Within r2SCAN+rVV10, an F atom (bonded to Si of the surface; F-surface Si 1.58 Å; one of 2 alike) of reacted NF3 (split into N (on Si) and 3 × F (on Si)) on Cl-terminated Si(100)-(2×1) (one Cl per dimer atom) (coverage 0.85 per nm²) (remark: other products may be lower) is found to have a height above the topmost non-hydrogen atom of the adsorbate-free surface of 0.0 angstrom.